{"compound": "Na2K2SSe", "space_group": "#99", "method": "B1WC", "calculated band gap [eV]": 3.2}
{"compound": "ZnPt2Rh", "space_group": "#119", "method": "HSE06", "calculated band gap [eV]": 0.0}